Calculated properties

Calculations on Sr8CoIrAu2 (I4/mmm) with BLYP (remark: doubtful) yield a spin polarisation near the Fermi level of -43.40 % and a largest spin moment on one atom of 0.726 μB. With r2SCAN+SOC, we obtain for NiAs-type IrSn (P63/mmc) (+0.5% biaxial strain in the (11-20) plane) a density of states within about 0.2 eV of the Fermi level of 0.409 states/eV per atom and a mean Fermi velocity of 7.303 10⁵ m/s. With r2SCAN, we obtain for rhombohedral intermetallic Sr₂IrGa (R3m) (remark: doubtful) a mean Fermi velocity of 3.757 10⁵ m/s. With PBEsol, we obtain for orthorhombic KLiO (potassium lithium oxide) (Cmce) (shear strain of +2.25% between the [100] and [010] directions) (remark: without LO-TO splitting) a top optical phonon of 672 cm-1. Calculations on AgLaTe2 (R-3m) with r2SCAN+D4 yield a hole mass (harmonic mean over directions) of 0.517 m_e. With PBEsol, we obtain for hexagonal SiO₂ (P6₃22) (under uniaxial strain of +0.8% in the [0001] direction) a lowest optical phonon at the zone centre (negative if imaginary) of 15.99 cm⁻¹. With PBEsol, we obtain for MoPt2 (Immm) (-3% uniaxial strain along [010], other dimensions held) (remark: without LO-TO splitting) a top optical phonon of 207 cm-1. Calculations on CaAg2SiSTe3 (Cm) with HSE06 yield a computed smallest direct gap of 2.189 eV. Calculations on trigonal CaCu₂As₂ (calcium copper arsenide) (P3̄m1) with rev-vdW-DF2 yield a density of states within about 0.2 eV of the Fermi level of 0.719 states/eV per atom. With LDA, we obtain for Cr6AlGaN2 (Fm-3m) a computed band gap of 0.00 eV. With PBEsol, we obtain for monoclinic intermetallic Nb₆V₄CrFe (C2/m) a density of states within about 0.4 eV of the Fermi level of 1.231 states/eV per atom, a shear modulus (Hill average) of 29.94 GPa, a Young's modulus (Hill average) of 85.53 GPa, a highest zone-centre vibration of the computed cell of 271.6 cm⁻¹, an energy of mixing from Nb3V2Cr and Nb3V2Fe in the Cmmm structure of -2.428 meV/atom and a Poisson's ratio (Hill average) of 0.428. Calculations on rhombohedral Al₃InAs₂Sb₂ (R3m) (ε_biax = -3% in the (0001) plane) with HSE06 (remark: without LO-TO splitting) yield a top optical phonon of 381 cm-1.